Calculated properties

r²SCAN ΔSCF on r²SCAN+rVV10 geometries gives a surface Zn atom (bonded to 3 O, and to Cl of the adsorbate; 1.3 Å below the adsorbate-free surface's top heavy atom) beside reacted Si2Cl6 (split into Cl5Si2 (on O) and Cl (on Zn)) on hydroxylated w-ZnO(0001) with a bridging OH coverage of 5.6 nm⁻² (coverage 0.92 per nm²) (remark: its lab check passed, but had no case like this; the slab has an unscreened polarization field; other products may be lower) a final-state contribution to the Zn 2p3/2 core-level shift relative to the substrate peak of 0.09 eV.